DFT (r2SCAN) gives Cl substituting for Al at the Σ3 (112)[1-10] symmetric tilt grain boundary in IrAl with the CsCl structure (substituting on the most compressed Al site, one solute atom per 0.88 nm²) (remark: not checked against measurements) a solute binding energy relative to a substitutional site in bulk IrAl, negative if bound of -0.01 eV.